First-principles data

Within DFT (LDA), a (001) slab of monoclinic NiY2Si2 (space group C2/m) (t_film = 8.8 Å) is found to have a near-Fermi-level density of states (DOS, window half-width ≈ 0.2 eV) of 0.542 states/eV per atom. A 2D form of orthorhombic Zr2SSe3 (space group Pmn21) (2 ML) was studied in mBEEF (remark: doubtful), where its electron affinity equals 5.32 eV. orthorhombic Al2In3PAs4 (space group Imm2) was studied in SevenNet-0 (machine-learned potential), where its Hill shear modulus equals 22.64 GPa, its polycrystalline Young's modulus (Hill) equals 59.49 GPa, its Poisson's ratio (Voigt–Reuss–Hill average) equals 0.314, its empirically estimated Vickers hardness equals 3.418 GPa, its longitudinal wave velocity of the polycrystalline aggregate equals 4.265 km s⁻¹ and its speed of sound (shear waves, polycrystal) equals 2.220 km s⁻¹. A neutral Mg-on-Sn antisite (Mg_Sn) in tetragonal SnZn2Mg3 (space group P4/mmm) (simulation box of 54 atoms) was studied in DFT (r2SCAN), where its near-Fermi-level density of states (DOS, window half-width ≈ 0.4 eV) equals 0.330 states/eV per atom. Within r2SCAN+SOC, the (11-20) surface of ScAgGe (space group P-6m2) (6.5 Å film) (remark: doubtful: it includes the strain energy of another functional's geometry) is found to have a surface formation energy of 1.30 J/m^2. An In-for-Zn substitution (In_Zn) (site 2 of 3) in monoclinic Zn3HgCd3Te7 (space group Cm) (sublattice concentration 1/9) was studied in DFT-PBEsol, where its theoretical largest energy gap near the Fermi level equals 0.448 eV and its theoretical ε(lowest unoccupied) − ε(highest occupied) equals 0.000 eV. A (001) slab of scheelite-type TcCsO4 (space group I41/a) (t_film = 7.0 Å) was studied in DFT (LDA), where its theoretical bandgap equals 3.49 eV. A (010) slab of monoclinic Cu2SbTe3 (space group Cc) (t_film = 14.7 Å) was studied in mBEEF (remark: doubtful: it includes the strain energy of another functional's geometry), where its surface formation energy equals 0.05 J/m^2.